Computed values

Au9Rb4 (R-3m) by DFT-r2SCAN → calculated band gap 0.0 eV
ZrSr2O4 (Cmce) by the RPA on formation and cohesion (on PBEsol's orbitals) (remark: from hcp Zr) → formation energy by the RPA -3.35 eV per atom
MnCoCuF6 (P1) by r²SCAN+U → density 4.37 g/cm³, energy above competing phases 30 meV/atom
FeB2O4 (I-4) by r²SCAN+U → net magnetic moment 0.0 μB/atom
TiSb2S5 (P2) by vdW-DF-cx → formation energy -0.5 eV/atom
Ag2NaPS4 (I222) by r²SCAN+rVV10 → density 3.97 g/cm³, energy above competing phases 8 meV/atom, cohesive energy 3.43 eV/atom
Zn2SrAs2 (I4/mmm) by HSEsol → formation energy -0.7 eV/atom
CoCdCs2O4 (I-4) by DFT-r2SCAN → density 5.28 g/cm³, cohesive energy 3.66 eV/atom
Cs2NbVBr6 (P-3m1) by r²SCAN+rVV10 → largest atomic moment 2.41 μB, magnetisation 0.00 T, lead of parallel spins over the best other order -250 meV per magnetic atom
Co2TaB4 (Immm) by DFT-r2SCAN → shear modulus 213 GPa, Young's modulus 521 GPa
TiCrH4 (R-3m), no spin by DFT-r2SCAN → formation energy -0.2 eV/atom
La4Sn2BrCl3 (P3m1), gap: HSE06, wavelength: 589, thickness: 500 by r²SCAN+rVV10 with independent particles and HSE06's gap, where absorption reaches 1 per μm (remark: by direct transitions alone, 0.41 eV above the indirect gap) → photon energy at which absorption reaches 1 per μm 0.86 eV
PtRa3I4 (P6_3/m) by r²SCAN+rVV10 → net magnetic moment 0.0 μB/atom
RbMnAs (P4/nmm) by DFT-r2SCAN → net magnetic moment 0.0 μB/atom
Bi2SrO4 (R-3m) by DFT-r2SCAN → density 6.88 g/cm³, energy above competing phases 63 meV/atom, cohesive energy 4.32 eV/atom; vs experiment: Bi2SrO4 (C2/m): density = 7.392 g/cm³ (from XRD lattice parameters)
DyTbO2Cl2 (Pmma) by DFT-PBE (remark: 4f moments left out) → net magnetic moment 0.0 μB/atom
Al2Zn2La (I4/mmm) by DFT-r2SCAN → shear modulus 54.5 GPa, Young's modulus 134 GPa
BaSnB2O6 (P6_3/m) by DFT-r2SCAN → volume 13 Å³/atom
FeMnO3 (C2) by r²SCAN+U → formation energy -1.8 eV/atom
AlEuLiF6 (F-43m) by r²SCAN+rVV10 → formation energy -3.8 eV/atom
BiTl5O4 (P-1) by DFT-r2SCAN → calculated band gap 1.1 eV
α-Pt3Nb by DFT-r2SCAN → shear modulus 90 GPa, Young's modulus 244 GPa
Al5La4Si3H4 (Pmm2) by DFT-PBE → net magnetic moment 0.0 μB/atom
ThCs2F6 (P-3) by DFT-PBEsol → net magnetic moment 0.0 μB/atom